First-principles data

When O replacing N (O_{N}) (site 1 of 2) in orthorhombic MgSiN2 (Pna2_1) (1 in every 16 substituted) is calculated with PBEsol (remark: doubtful: it includes the strain energy of another functional's geometry), the substitution energy is 0.37 eV.